First-principles data

compound & symmetry & case & method & remark & CBM effective mass [m₀] & measured \\
\hline
ordered Sr$_{0.5}$Ba$_{0.5}$H$_{2}$ & P4/mmm & - & GGA-PBE & - & 0.52 & - \\
rutile SnO$_{2}$ & P4$_{2}$/mnm & biaxially strained by +1% in the (001) plane & GGA-PBEsol & - & 0.16 & unstrained SnO2 (P42/mnm): electron mass = 0.3 m_e (density-of-states) \\
PbCd$_{3}$S$_{3}$Se & P3m1 & - & GGA-PBEsol & doubtful & 0.26 & - \\
LaNaTi$_{2}$O$_{6}$ (lanthanum sodium titanium oxide) & P4/mmm & - & r2SCAN+D3(BJ) & doubtful & 0.66 & - \\
Li$_{3}$SrGaTe$_{4}$ (lithium strontium gallium telluride) & P$\bar{4}$3m & - & BLYP & - & 0.26 & - \\
BiSeBr & Pnma & on the lattice of BiSBr & PBEsol+D3 & - & 0.28 & - \\
Ge$_{4}$P$_{2}$BrCl & - & sheet, ε$_{yy}$ = +6%, other strain components zero, y in-plane and ⊥ shortest lattice vector & DFT-LDA & - & 0.48 & - \\
BiFeTa$_{2}$O$_{8}$ (bismuth iron tantalum oxide) & Cm & - & PBE+U & doubtful & 2.14 & - \\
PbGeSi$_{2}$O$_{8}$ & Pm & - & GGA-PBEsol & - & 0.29 & - \\
PtHf$_{3}$S$_{3}$Se$_{5}$ & P3m1 & - & LAK & - & 0.57 & - \\
ordered Ga$_{0.75}$Al$_{0.25}$As & Pmm2 & biaxially strained by +2% in the (100) plane & GGA-PBE & doubtful: the gap is so narrow that the bands may be inverted & 0.02 & - \\
Li$_{6}$MgCl$_{8}$ (lithium magnesium chloride) & Fm$\bar{3}$m & - & PBE+D4 & - & 0.43 & - \\
ZnMgSSe & P3m1 & biaxially strained by -1.5% in the (0001) plane & TASK & - & 0.26 & - \\
MoWS$_{3}$Se & Cm & biaxially strained by -1% in the (100) plane & GFN1-xTB (tight binding) & doubtful & 1.03 & - \\
NbMo2ReS8 & - & sheet & GGA-PBEsol & - & 0.65 & - \\
Ga$_{2}$AlInO$_{6}$ (gallium aluminum indium oxide) & R3 & - & GGA-PBE & - & 0.23 & - \\